Computed values

At the GGA-PBEsol level, an ultrathin sheet of GaInSSe (under an in-plane biaxial strain of +1.5%) shows an average electron effective mass of 0.31 m0. According to HSE06+D3, GeF₄ (C2/c) has an average electron effective mass of 0.73 m0. According to LDA, Sn₂SeTe (Pmn2₁) (uniaxial strain ∥ [100]: +1.6%) (remark: doubtful) has an average electron effective mass of 0.22 m0. According to HSE, TiRbPO₅ (Pna2₁) (remark: doubtful) has an average electron effective mass of 2.07 m0. According to rVV10, SiCl₂F₃I (Cmce) (under 2 GPa) has an average electron effective mass of 1.20 m0. At the r2SCAN+D3(BJ) level, C₃₀H₂₀ (P-1) (under 1 GPa) (remark: doubtful) shows an average electron effective mass of 2.81 m0. At the MS0 level, AlGaIn₅N₇ (R3m) (uniaxial strain ∥ [0001]: -1%) shows an average electron effective mass of 0.11 m0. At the rVV10 level, C₃₈H₂₂ (P2₁/c) (under 2 GPa) (remark: doubtful: the cell isn't fully relaxed) shows an average electron effective mass of 2.61 m0. According to r²SCAN, alpha-Al₄SiC₄ (under 4.5 GPa) has an average electron effective mass of 0.33 m0. According to HSE, Sr₃BaSeTe₃ (Amm2) (under biaxial strain of +1% in the (010) plane) (remark: doubtful) has an average electron effective mass of 0.37 m0. At the r2SCAN+rVV10 level, Sr2BiAsO2Te3 (Cm) (on the lattice of Sr2BiSbO2Te3) shows an average electron effective mass of 0.29 m0. According to LDA, CaOF (C2/m) (under biaxial strain of +2.4% in the (001) plane) has an average electron effective mass of 1.11 m0. At the LMBJ level, CdZnCaSO₆ (R3) shows an average electron effective mass of 0.43 m0. At the PBEsol+D3(BJ) level, C18H24N2O4 (P-1) (at 1 GPa) (remark: doubtful) shows an average electron effective mass of 1.29 m0. At the HSE level, Be₃Cd₃S₂Se₄ (P3m1) shows an average electron effective mass of 0.22 m0. According to r²SCAN, Cd₆HgZn₃S₂Te₈ (P1) has an average electron effective mass of 0.09 m0. According to rVV10, C₅H₄O₃ (P2₁/c) (remark: doubtful) has an average electron effective mass of 3.16 m0. At the r²SCAN level, BiTlCl₆ (R-3m) shows an average electron effective mass of 0.59 m0. At the r2SCAN+D3(BJ) level, C₇H₆ClNO₂ (P-1) (under 6 GPa) (remark: doubtful: the cell isn't fully relaxed) shows an average electron effective mass of 3.67 m0. According to r2SCAN+rVV10, SnBi₂GeSb₂Te₈ (Pm) has an average electron effective mass of 0.11 m0. At the GGA-PBEsol level, In2GaBNP3 (P1) (-1% biaxial strain in the (010) plane) (remark: doubtful: the gap is so narrow that the bands may be inverted) shows an average electron effective mass of 0.27 m0. At the r²SCAN level, Sr₅N₂Se₂ (C2/m) shows an average electron effective mass of 0.28 m0. At the EV93 level, Ga2Al3BAs6 (Cm) (+2.4% biaxial strain in the (010) plane, other dimensions held) shows an average electron effective mass of 0.15 m0. According to GGA-PBEsol, Cd2Zn4S5Te (P3) (-1.5% biaxial strain in the (0001) plane) has an average electron effective mass of 0.14 m0.